Q: What does PBEsol give for LiCuAsCl (space group Pmmn)?
A: The density is 4.003 g/cm³, the mean distance to the nearest neighbour is 2.362 Å, the lattice constant a is 3.997 Å, the lattice constant b is 4.671 Å, the lattice constant c is 8.038 Å and the mean distance from the Cu site to its 7 nearest neighbours is 2.616 Å.

Q: What does PBE give for a 2D sheet of ordered In$_{0.75}$Ga$_{0.25}$Te (constrained to the In$_3$GaSe$_4$ lattice)?
A: The mean distance to the nearest neighbour is 2.718 Å, the height between the outermost atoms is 5.948 Å and the mean distance from the Te site to its 3 nearest neighbours is 2.773 Å.

Q: What does EAM (force field) give for hexagonal TiMg (space group P$\bar{6}$m2)?
A: The energy relative to the CuPt type structure is 2.80 meV/atom.

Task: estimate the PBEsol result for half-Heusler TiNiGe (space group F-43m).
Answer: volume 14.6 Å³/atom

Q: What does PET-OMat-S (machine-learned potential) give for Ru3Co (space group P-6m2) (-1% biaxial strain in the (0001) plane)?
A: The volume is 12.9 Å³/atom.

Task: estimate the LDA result for trigonal Al$_3$PAsSb (space group P3m1) (remark: without LO-TO splitting).
Answer: top optical phonon 423 cm-1

Task: estimate the PBE result for a sheet of CuCl2 (+3% uniaxial strain in its plane, at right angles to a shortest lattice vector).
Answer: largest spin moment on one atom 0.057 μB, energy relative to the unstrained cell -0.463 meV/atom and uniaxial stress, positive in tension 0.082 N/m

Q: What does HSE06@PBE give for monoclinic AlB$_4$N$_4$P (space group Cm) (pressure: 2.5 GPa)?
A: The calculated band gap is 1.34 eV.

Q: What does PET-OMat-S (machine-learned potential) give for MnFe3 (space group P2/m)?
A: The volume is 11.2 Å³/atom.

Q: What does PBEsol give for tetragonal CaTi$_2$Pb$_2$ (space group P4/nmm) (pressure: 4 GPa)?
A: The change in volume is -5.773 %.

Q: What does PBEsol give for Cd2PCl (space group R3m) (+1.6% biaxial strain in the (0001) plane)?
A: The lattice constant a is 4.358 Å, the lattice constant c is 20.25 Å, the density is 4.356 g/cm³, the mean distance to the nearest neighbour is 2.539 Å, the shortest distance from Cl to its first shell of neighbours is 2.759 Å and the longest distance from Cl to its first shell of neighbours is 3.010 Å.

Task: estimate the PBEsol result for hexagonal ordered Ge$_{1.5}$Si$_{1.5}$N$_4$ (space group P$\bar{6}$) (+0.8% (0001) biaxial strain).
Answer: strain normal to the (0001) plane -0.332 %